When the reaction O-H* + Ru(EtCp)2 → O-Ru(EtCp)* + EtCpH (Ru(EtCp)2 = bis(ethylcyclopentadienyl)ruthenium) at a full inhibitor layer of hexamethyldisilazane (bound by SiMe3(NHSiMe3) + H* → SiC3H9* + SiC3H11N; 0.7 per nm²) on amorphous SiO2 with a methylated surface, used as a model of SiOCH, having 2.8 Si-CH3 and 1.4 OH per square nanometer (supercell area 1.45 nm², p_gas = 10 Pa) is calculated with transition-state theory on optB88-vdW//r2SCAN+rVV10 (remark: not checked against measurements; one patch of a glass that a learned potential made; the slab may have a lower form; with estimated vibrations), the activation energy for reaction out of the adsorbed state from the Arrhenius equation at 250 °C is 2.14 eV, the log k (base 10, k in s⁻¹) for the surface reaction from the adsorbed state at 250 °C is -7.4, the log10(k_rev/s⁻¹) at 250 °C is 6.9, the E_a for desorption of the gaseous product (Arrhenius, 250 °C) is 1.59 eV, the common logarithm of k_des in s⁻¹ for the volatile product at 250 °C is 3.9 and the log10 of the reactive uptake coefficient at 250 °C is -20.4.